{"formula": "Ca2VMoN4", "sg": "P63/mmc", "case": "(11-22) surface", "xc": "r2SCAN meta-GGA", "surface energy per unit area [J/m2]": 1.41}
{"formula": "Ta₂Ir₆C", "sg": "Fm3̄m", "xc": "r2SCAN meta-GGA", "elastic shear modulus [GPa]": 83, "elastic modulus [GPa]": 230}
{"formula": "Zr₂OSe₃", "sg": "P4/nmm", "xc": "r2SCAN+rVV10", "net magnetization [μB/atom]": 0.00}
{"formula": "Co₃Cu₅", "sg": "R3̄m", "case": "double counting: fixed, bands: pbesol, kelvin: 600", "xc": "PBEsol+DMFT at 600 K with a fixed double counting, paramagnetic", "calculated paramagnetic-phase band gap from dynamical mean-field theory [eV]": 0.0, "DMFT quasiparticle mass enhancement m*/mb": 1.93, "linear specific-heat coefficient γ (DMFT, per f.u.) [mJ/(mol K²)]": 49.6, "largest PM-state long-lived site magnetic moment along one axis calculated with DMFT [Bohr magnetons]": 0.73, "largest DMFT instantaneous on-site magnetic moment (z component) [Bohr magnetons]": 1.60}
{"formula": "BiMnO3", "sg": "P21/c", "xc": "r2SCAN+U", "mass per unit volume [g/cm³]": 8.44, "energy relative to the most stable decomposition products [meV/atom]": 35, "experimental value": "BiMnO3 (perovskite): density 8.43 g/cm³ (from unit-cell volume)"}
{"formula": "LaRu", "sg": "P6₃/mmc", "xc": "r2SCAN meta-GGA", "mass per unit volume [g/cm³]": 7.82, "atomisation energy per atom [eV/atom]": 5.36, "N(EF) [per eV per atom]": 0.465}
{"formula": "Rb₂CrSe₂", "sg": "Immm", "xc": "r2SCAN+rVV10", "E(lowest collinear) − E(spin spiral) [meV per magnetic atom]": 0.1}
{"formula": "Li4Cr3Nb2V3O16", "sg": "Cm", "xc": "r2SCAN+U", "maximum local magnetic moment [Bohr magnetons]": 2.40, "spontaneous magnetization [T]": 0.00, "E(lowest non-FM order) − E(FM) [meV per magnetic atom]": -24}
{"formula": "V₃CP", "sg": "Pnma", "xc": "r2SCAN meta-GGA", "net magnetization [μB/atom]": 0.00}
{"formula": "CaMoO₃", "sg": "P1̄", "xc": "r2SCAN+rVV10", "net magnetization [μB/atom]": 0.00}
{"formula": "Li₂Al₂VO₅", "sg": "R3m", "xc": "r2SCAN+U", "bulk modulus [GPa]": 143}
{"formula": "ZrFeSn2", "sg": "Pbam", "xc": "r2SCAN meta-GGA", "formation energy from the elements [eV/atom]": -0.24}